Simulation summary

Compound & Space group & System & Theory & Result \\
\hline
MoN & P31c, trigonal & As_Mo (site 1 of 2), 1 out of 24 & LDA & average DOS within approximately ±0.4 eV of the Fermi level 0.411 states/eV per atom \\
RhIr2Te6 & C2/m & Sb substituting for Ir, 1 in 12 & LDA & average DOS within approximately ±0.4 eV of the Fermi level 0.357 states/eV per atom \\
Ca2Cu4AlGe3 & C222 & Mn substituting for Cu (site 3 of 3), 1 in 12 & HSEsol & average DOS within approximately ±0.4 eV of the Fermi level 0.322 states/eV per atom; spin polarization near EF 0.16 %; maximum atom-resolved spin moment 3.994 Bohr magnetons \\
MgZrAuAg & F-43m, cubic & V_Zr⁰, 32-site supercell & rSCAN & average DOS within approximately ±0.4 eV of the Fermi level 0.537 states/eV per atom \\